* GePd$_{2}$Si (space group Pmc2$_{1}$, no. 26), (010)-oriented surface, slab thickness = 6.3 Å: PBE (remark: doubtful) density of states within about 0.2 eV of the Fermi level 0.326 states/eV per atom
* divanadium nitride (space group I4$_{1}$/amd, no. 141), (110)-oriented surface, slab thickness = 4.2 Å: vdW-DF2 density of states within about 0.2 eV of the Fermi level 1.134 states/eV per atom